Simulation summary

Calculations on In2Al2SeS3 (C2/m) with PBEsol yield a lattice constant a of 10.51 Å, a lattice constant b of 5.818 Å, a lattice constant c of 13.55 Å, a density of 3.688 g/cm³, a mean distance to the nearest neighbour of 2.396 Å and a β of the conventional cell of 94.08 °. Calculations on SnSiO4 (F-43m) with HSE06 yield a lattice constant a of 8.095 Å, a density of 2.639 g/cm³ and a mean distance to the nearest neighbour of 1.656 Å. Calculations on Fe5CoNi2 (I4/mmm) (-2% biaxial strain in the (001) plane) with PBEsol yield a lattice constant a of 3.371 Å, a lattice constant c of 15.03 Å, a density of 8.858 g/cm³, a mean distance to the nearest neighbour of 2.384 Å, a shortest distance from Ni to its first shell of neighbours of 2.384 Å and a longest distance from Ni to its first shell of neighbours of 2.483 Å. Calculations on ordered Hf₀.₇₅Zr₀.₂₅O₂ (P4̄m2) (-1% biaxial strain in the (001) plane) with r2SCAN yield a lattice constant a of 3.536 Å, a lattice constant c of 10.42 Å, a density of 9.620 g/cm³, a mean distance to the nearest neighbour of 2.047 Å, a shortest distance from Zr to its first shell of neighbours of 2.057 Å and a longest distance from Zr to its first shell of neighbours of 2.057 Å.